compound, case, method, remark, result
iodine transfer from adsorbed SiI2OH to the Si-terminated (10-11) surface of hexagonal MoSi2 to form adsorbed SiIOH, -, harmonic transition-state theory on optB88-vdW//rev-vdW-DF2, "the same calculation in rev-vdW-DF2 missed its lab check on barriers; the barrier may be too low, as DFT didn't follow the whole path", log10(kf/s⁻¹) at 200 °C 11.6; log10(kf/s⁻¹) at 300 °C 11.8; log10(kf/s⁻¹) at 400 °C 12.0
the reaction SiF2* → SiF* + F* on Co/Si-terminated CoSi2(110), -, harmonic transition-state theory on optB88-vdW//rev-vdW-DF2, the same calculation in rev-vdW-DF2 missed its lab check on barriers, "log10(kf/s⁻¹) at 200 °C 4.6; log10(kf/s⁻¹) at 300 °C 6.0; log10(kf/s⁻¹) at 400 °C 6.9; log10 of the reverse rate constant in s⁻¹ at 300 °C, per site at unit coverages 5.8; log10 of the reactive sticking probability at 300 °C 0.0"
surface reaction AlH(N(CH3)2)(ads) → AlH(ads) + N(CH3)2(ads) on NiAl(100) with Al termination, -, harmonic transition-state theory on rev-vdW-DF2, this method missed its lab check on barriers, "log10(kf/s⁻¹) at 200 °C 6.2; log10(kf/s⁻¹) at 300 °C 7.5; log10(kf/s⁻¹) at 400 °C 8.4; log10 of the reverse rate constant in s⁻¹ at 300 °C, per site at unit coverages 4.4"
reaction CoCp(CO)2* → Co(cyclo[CCHCHCHCH])(CO)2* + H* on Co/Si-terminated CoSi(100) precovered with 14.1 Si per nm², slab area 1.56 × 10⁻¹⁴ cm² per cell, harmonic transition-state theory on rev-vdW-DF2, "this method missed its lab check on clean surfaces' barriers; the surface itself rearranges; the barrier may be too high, as the path starts above the reactants' lowest state; may be too fast, as any rise to the separated fragments isn't counted", log10(kf/s⁻¹) at 200 °C 0.7; log10(kf/s⁻¹) at 300 °C 3.1; log10(kf/s⁻¹) at 400 °C 4.8
reaction Ru(MeCp)2* → Ru(cyclo[C(CH2)CHCHCHCH])(MeCp)* + H* on Ru(0001) precovered with 7.5 CO per nm², slab area 1.59 × 10⁻¹⁴ cm² per cell, harmonic transition-state theory on optB88-vdW//rev-vdW-DF2, "the same calculation in rev-vdW-DF2 missed its lab check on clean surfaces' barriers; may be too fast, as any rise to the separated fragments isn't counted", log10(kf/s⁻¹) at 200 °C 9.0; log10(kf/s⁻¹) at 300 °C 9.6; log10(kf/s⁻¹) at 400 °C 10.1
Mo(CH2CHCHCH2)3* dissociation into Mo(CH2CHCHCH2)2* and CH2CHCHCH2* on H-precovered Mo(110) (11.4 H/nm²), slab area 1.75 × 10⁻¹⁴ cm² per cell, harmonic transition-state theory on optB88-vdW//rev-vdW-DF2, "the same calculation in rev-vdW-DF2 missed its lab check on clean surfaces' barriers; the barrier may be far too high, as the path may not begin at the reactant's lowest pose; may be too fast, as any rise to the separated fragments isn't counted", "log10(kf/s⁻¹) at 200 °C -1.2; log10(kf/s⁻¹) at 300 °C 1.5; log10(kf/s⁻¹) at 400 °C 3.3; log10 of the probability of reaction per impinging gas molecule at 300 °C, provided the layer does not block it 0.0"
SiH4* dissociation to SiH3* + H* on the (10-12) face of Si-terminated NbSi2 carrying 7.8 CH3 per nm², slab area 1.53 × 10⁻¹⁴ cm² per cell, harmonic transition-state theory on optB88-vdW//rev-vdW-DF2, "the same calculation in rev-vdW-DF2 missed its lab check on clean surfaces' barriers; the surface itself rearranges; the layer rearranges into a higher form than its reference, and a lower one may exist; may include a further rebuilding of the surface", "log10(kf/s⁻¹) at 200 °C 13.0; log10(kf/s⁻¹) at 300 °C 13.1; log10(kf/s⁻¹) at 400 °C 13.1; log10 of the reverse rate constant in s⁻¹ at 300 °C, per site at unit coverages 7.6"
reaction AlI* → Al* + I* on Al/Cu-terminated θ-CuAl2(101), -, harmonic transition-state theory on RPBE//rev-vdW-DF2, -, "log10(kf/s⁻¹) at 200 °C 8.3; log10(kf/s⁻¹) at 300 °C 9.0; log10(kf/s⁻¹) at 400 °C 9.4; log10 of the reverse rate constant in s⁻¹ at 300 °C, per site at unit coverages 9.2; log10 of the reactive sticking probability at 300 °C 0.0"